Simulation summary

| compound | symmetry | system | functional | remark | result |
|---|---|---|---|---|---|
| isolated Rh atom on suspended single-layer h-BN containing a V_B, strained 2% biaxially in tension | - | - | RPBE on r2SCAN+rVV10 geometries | the same calculation in r2SCAN+rVV10 missed its lab check | binding energy at the global-minimum site with respect to the free atom, positive if bound 7.87 eV; energy of the transition state for crossing the sheet, with the free atom as zero -5.61 eV; energy of the most strongly bound site measured from the adatom state on the pristine sheet -7.14 eV; ETS for penetration vs. adatom on the pristine sheet -4.88 eV |
| the product complex of the gas-phase ligand exchange MoO2Cl2 + AlI3 → MoO2ClI + AlClI2 | - | singlet | PW6B95-D3(BJ)//ωB97X-D3(BJ) | not checked against measurements | ΔH(298 K) relative to separated reactants -108.2 kJ/mol |
| one Cr atom on free-standing graphene with a divacancy whose 4 rim atoms are replaced by N | - | - | rev-vdW-DF2 on r2SCAN+rVV10 geometries | the same calculation in r2SCAN+rVV10 missed its lab check | binding energy at the global-minimum site with respect to the free atom, positive if bound 6.90 eV; energy of the most strongly bound site measured from the adatom state on the pristine sheet -6.49 eV |
| gaseous NbF4(AsH3) | - | name: (arsine)tetrafluoroniobium | ωB97M-V//ωB97X-D3(BJ) | not checked against measurements; a ground state's spin is unsure | AEA to a weakly bound anionic complex of fragments 1.48 eV |
| Ca3AuN | Pm-3m | r2SCAN structure | r2SCAN + Boltzmann transport with a constant relaxation time | this method missed its lab check on Hall coefficients for a constant mean free path; the mean Hall coefficient's sign depends on the scattering that is assumed | ordinary RH (295 K, B → 0) 0.964 ×10⁻¹⁰ m³/C |
| wurtzite ZnO | - | S(O)-Li(Zn) associate, q = -1 | DFT (r2SCAN) | - | ⟨q_Bader⟩ over 3 O atoms at 2.4 Å from the defect centre -1.30 e; ⟨q_Bader⟩ over 3 Zn atoms at 2.9 Å from the defect centre 1.17 e; atoms-in-molecules (AIM) charge of one zinc atom 3.0 Å from the defect's center 1.28 e; atoms-in-molecules (AIM) charge of one oxygen atom 3.2 Å from the defect's center -1.27 e; ⟨q_Bader⟩ over 4 Zn atoms at 3.2 Å from the defect centre 1.27 e; ⟨q_Bader⟩ over 2 Zn atoms at 3.6 Å from the defect centre 1.27 e |
| 4H-SiC | P6_3mc, No. 186 | C(i)-P(Si) associate, 4H polytype, charge -1, C1 but nearly Cs symmetry, local vibrational mode: the 3rd highest of 3, in a phonon gap | RPBE at r2SCAN's lattice | its lab check passed, but had no case like this | harm. freq. 651 cm-1 |
| amorphous Al2O3 with 7.2 OH groups/nm² | - | surface O atom (bonded to H and 2 Al; donating an H bond to O; 3.0 Å below the adsorbate-free surface's top heavy atom) beside reacted F2 (split into 2 × F (on Al)), surface coverage 0.90 nm⁻² | PBEsol ΔSCF on r2SCAN+rVV10 geometries | its lab check passed, but had no case like this; one small patch, and a learned potential made the glass; the surface is metastable, as it has a lower form; other products may be lower | O 1s core-level binding energy (CLBE, from the surface's pre-adsorption vacuum level, aligned to one measured peak) 537.05 eV; oxygen 1s core-electron binding energy shift (ΔCEBE) from the same level in the substrate 1.01 eV |
| amorphous SiO2 | - | one Cl2 molecule, at one cell's lowest site, centred 3.02 Å from the nearest atom of the undisturbed glass, closest contact Cl to O 2.52 Å | PBE0-D3(BJ) on r2SCAN+rVV10 geometries | not checked against measurements; a learned potential made the glass | E_sol (vs. free gas, < 0 if bound) -0.26 eV |
| monoclinic Ga2O3 | - | Sn(Ga) center, octahedral Ga site, +1 charge state, free-carrier scattering neglected, defect concentration 1×10²⁰ cm⁻³ | PBEsol (partly with r2SCAN force constants) + T-matrix and Boltzmann transport | the same calculation in r2SCAN missed its lab check on dopants that give free carriers | average inverse relaxation time for phonon-defect scattering at 1.5 THz (mass term only) 0.30 ns⁻¹; average inverse relaxation time for phonon-defect scattering at 2 THz (mass term only) 1.4 ns⁻¹; average inverse relaxation time for phonon-defect scattering at 3 THz (mass term only) 15 ns⁻¹; average inverse relaxation time for phonon-defect scattering at 4 THz (mass term only) 25 ns⁻¹; average inverse relaxation time for phonon-defect scattering at 6 THz (mass term only) 11 ns⁻¹ |
| a free-standing (111) film of 5 cation layers cut from polar orthorhombic (Pca21) ZrO2 | - | polar axis c, with 4 H2O taken up on each face per 46 Å² cell | r2SCAN+rVV10 | not checked against measurements; some molecules are loosely bound and turn easily; sensitive to the arrangement of H; the k-mesh can miss a band edge | IE (positive polar face) 4.60 eV; ionization potential (IP) of the negative polar face 7.68 eV; EA (positive polar face) 1.27 eV; P− surface electron affinity 4.34 eV; calculated electronic band gap (counting any surface states) 3.3 eV |
| MgO | Fm-3m, No. 225 | Tc(Mg) center, lowest formation energy configuration for each q | DFT (r2SCAN) | the supercell may bias an open shell's anisotropy; not checked against measurements | rate of change of the formation energy with equibiaxial tensile strain in (001), charge +2, Fermi level at the top of the valence band -82 meV/%; rate of change of formation energy with axial tensile strain, stress applied along [110] only, charge +2, electron chemical potential at the valence band maximum -39 meV/% |
| gas-phase reaction Al(C2H5)2(dmap) → AlH(C2H5)(dmap) + C2H4 | - | dmap: 1-dimethylamino-2-propoxide | r2SCAN-D4//PBE0-D3(BJ) | the same calculation in ωB97M-V missed its lab check on main-group barriers | enthalpy barrier at 298 K for one step 186.0 kJ/mol |
| RuAl | Pm-3m, No. 221 | under equibiaxial tensile strain in the (110) plane, relaxed along the normal | DFT (r2SCAN) | run without spin, though a magnetic state lies lower at the highest stress; past the first instability in r2SCAN | out-of-plane strain at 8% biaxial strain -5.7 %; out-of-plane strain at 10% biaxial strain -7.4 %; out-of-plane strain at 11.1% biaxial strain -8.6 %; out-of-plane strain at 12% biaxial strain -9.6 %; out-of-plane strain at 13% biaxial strain -10.8 %; out-of-plane strain at 14% biaxial strain -12.4 % |
| Cl2 on unpassivated amorphous InGaZnO4 | - | coverage 0.86 × 10¹⁴ cm⁻², molecular state | r2SCAN+rVV10 | partly dissociated, with a bond stretched by over 18%; one small patch, and a learned potential made the glass; at best metastable, as a reacted form is lower in r2SCAN+rVV10 | adsorbate net charge from Bader analysis -0.36 e; adsorption-induced vacuum level shift -0.01 eV |
| WH⁺ + F + 2e⁻ channel in electron ionization of gaseous WHF | - | - | B2GP-PLYP-D3(BJ)//ωB97X-D3(BJ) | not checked against measurements | 0 K thermochemical threshold energy 13.59 eV |